Calculated properties

According to r2SCAN+rVV10, a parallel bilayer of MoSe2 with its upper layer shifted 1/6 of the cell's long diagonal from AbA AbA stacking (at -4% biaxial strain, sites lettered from the bottom, anions in capitals, AbA BcB is at 1/3) (remark: not checked against measurements) has a total energy referenced to the AbA BcB-stacked structure of 37.52 meV per unit cell, a d_int (distance between the layers' facing atomic planes) of 3.635 Å and a potential step (top vacuum minus bottom vacuum) of -5.8 mV.